BiMg4Al3Cr4S16 in P2/m, no. 10
functional: r²SCAN
volume per atom: 19.6 Å^3/atom